Cu at an interstitial site (Cu_i) in corundum (alumina) (net spin 1 μB at charge +2 and 0 μB at charge +1) was studied in HSE (remark: such values missed their lab check), where its photoluminescence linewidth at 0 K for recombination of a conduction-band electron with the defect in charge state +2 equals 0.82 eV and its emission bandwidth at 0 K for hole capture by a center of charge +1 equals 0.76 eV.

H at an interstitial site adjacent to a C interstitial (H_i–C_i) in 4H-silicon carbide (net spin 0 μB at charge +1 and 1 μB at charge 0) was studied in DD-r²SCAN (remark: such values missed their lab check), where its photoluminescence linewidth at 0 K for recombination of a conduction-band electron with the defect in charge state +1 equals 0.49 eV and its emission bandwidth at 0 K for hole capture by a center of charge 0 equals 0.47 eV.

C at an interstitial site adjacent to a substitutional Au impurity (C_i–Au_Si) in diamond cubic silicon (Fd-3m, cubic) (net spin 0 μB at charge -1 and 1 μB at charge -2) was studied in DD-r²SCAN (remark: the same atoms are lower as another defect; the spin is unsure; may be a broken-symmetry spin state; such values missed their lab check), where its emission bandwidth at 0 K for hole capture by a center of charge -2 equals 0.11 eV.

H at an interstitial site adjacent to an O vacancy defect (H_i–Vac_O) in ordered Hf0.5Zr0.5O2 (Pc, monoclinic) (on the O site with 2 Hf + 2 Zr neighbours at a mean 2.19 Å, net spin 1 μB at charge 0 and 0 μB at charge -1, in a metastable form at charge 0) was studied in HISS (remark: one charge is never the lowest (negative U); one vibration describes it poorly; the host also self-traps holes; such values missed their lab check), where its emission bandwidth at 0 K for hole capture by a center of charge -1 equals 0.53 eV.